At the DFT-PBEsol level, Co3Ir in Pm-3m (remark: doubtful) shows an enthalpy of mixing ΔH_mix with respect to pure Fm-3m iridium and Fm-3m cobalt of 29.99 meV atom⁻¹.